Computed values

r2SCAN meta-GGA run on ordered TiNiGe0.5Si0.5 (Pmc2_1, no. 26) finished: formation energy from the elements = -0.79 eV atom⁻¹
HSE06 hybrid DFT run on CdIn4Sb4S (11-20) (R3m, no. 160), 4.5 Å thick layer finished: calculated electronic band gap = 1.78 eV
r2SCAN meta-GGA run on Sr2SnO4 (strontium tin oxide) (P4_2/ncm, no. 138), Cd_Sn, 1 out of 4 finished: energy of substitution = 5.58 eV
r2SCAN meta-GGA run on TiSe2 (R-3m), sheet, 1 layer (remark: doubtful) finished: WF = 5.40 eV
DFT (PBEsol) run on intermetallic Mg5Y (R32, no. 155), Mg_Y[0], 24-atom supercell, Mg-rich conditions finished: formation enthalpy = -0.03 eV
RS-DDH run on cubic perovskite CsSrF3 finished: calculated largest spacing between adjacent energy levels near the Fermi level = 11.00 eV, calculated HOMO-LUMO energy gap ΔEHL = 11.00 eV
TPSS run on hexagonal CrSi2, V_Cr[0], supercell size: 27 atoms finished: calculated HOMO-LUMO energy gap ΔEHL = 0.000 eV
r2SCAN meta-GGA run on In5N2AsSb2 (Cm), (010) surface, 6.0 Å film finished: ionization energy = 5.01 eV